Computed values

unsupported 8-cation-layer Hf0.5Zr0.5O2 (101) slab cleaved from the centrosymmetric orthorhombic Pbcn phase, indexed on a 4.9 × 5.7 × 5.2 Å cell, Hf and Zr in alternate planes, with 2 H2O taken up on each face per 41 Å² cell / LDA on r2SCAN+rVV10 geometries (remark: the same calculation in r2SCAN+rVV10 missed its lab check; it may have no barrier to the lower form; only metastable) / surface formation energy (mean of both faces, relative to the crystal and free H2O at 0 K) 0.2 J m⁻²
iridium (No. 225), (7 5 -1) facet, unreconstructed, vicinal to (110) / GGA-PBEsol (remark: not checked against measurements) / surface formation energy 3.4 J m⁻²
a free-standing (001) film of 5 cation layers cut from antipolar orthorhombic (Pbca) ZrO2, indexed on a 10.1 × 5.3 × 5.1 Å cell, bare / one-shot HSE06 on r2SCAN+rVV10 orbitals and geometries (remark: not checked against measurements; it may have no barrier to the lower form; only metastable) / surface formation energy (mean of both faces) 1.7 J m⁻² / E − E(bulk monoclinic P21/c) 608.1 meV per cation
unsupported (001) nanosheet comprising 6 cationic layers of t-HfO2 (P42/nmc), indexed on a 3.6 × 3.6 × 5.2 Å cell, bare / r2SCAN+rVV10 (remark: not checked against measurements; it may have no barrier to the lower form; only metastable) / surface formation energy (mean of both faces) 1.8 J m⁻² / E − E(bulk monoclinic P21/c) 597.1 meV per cation / energy relative to the most stable structure found for this film 50 meV per cation / abs(E_vac(top face) − E_vac(bottom face)) 0.00 eV
nickel (112) surface (No. 225), unreconstructed, vicinal to (111) / RPBE on rescaled PBEsol geometries (remark: not checked against measurements) / surface formation energy 2.0 J m⁻² [measured: Ni (Fm-3m): mean surface energy 2.28 J/m² (crystal-vapor)]